First-principles data

MgCp2 adsorbed on bare Cu(111), undissociated, 1.14 molecules/nm²; vdW-DF2 (remark: partly dissociated, with a bond stretched by over 18%; at best metastable, as a reacted form is lower in r2SCAN+rVV10); shortest bond length between an Mg atom of the adsorbate and an Cu atom of the surface: 2.71 Å